{"compound": "Ca₃SbH(BH₄)₂", "space_group": "P2₁", "method": "a learned potential, harmonic, on a structure that the potential relaxed and DFT didn't", "lowest Γ-point optical phonon frequency from a machine-learned potential (negative if imaginary) [cm⁻¹]": 55, "ML-potential frequency of the top Gamma-point phonon excluding the LO shift [cm⁻¹]": 2568, "MLIP-predicted frequency of the softest cell-doubling mode (negative for an unstable mode) [cm⁻¹]": 40, "wavenumber of the largest imaginary mode from a machine-learned force field (written as negative, 0 if absent) [cm⁻¹]": 0, "highest phonon wavenumber calculated with a machine-learning force field [cm⁻¹]": 2570, "average vibrational frequency calculated with a machine-learned force field [cm⁻¹]": 884}
{"compound": "Ni₃N", "space_group": "R-3c", "method": "PET-MAD, harmonic (on a structure that the potential relaxed and DFT didn't)", "lowest Γ-point optical phonon frequency from a machine-learned potential (negative if imaginary) [cm⁻¹]": 127, "ML-potential frequency of the top Gamma-point phonon excluding the LO shift [cm⁻¹]": 628, "MLIP-predicted frequency of the softest cell-doubling mode (negative for an unstable mode) [cm⁻¹]": 97, "wavenumber of the largest imaginary mode from a machine-learned force field (written as negative, 0 if absent) [cm⁻¹]": 0, "highest phonon wavenumber calculated with a machine-learning force field [cm⁻¹]": 636, "average vibrational frequency calculated with a machine-learned force field [cm⁻¹]": 282}